Computed values

When unstrained TiAl (phase not stated) is measured, the resistivity is 48.5 μΩ cm (fused sample). Calculations on γ-TiAl ((001) biaxial strain, ε = +3%) with DFT-PBEsol yield an electron-phonon resistivity at 300 K of 19.7 μΩ-cm.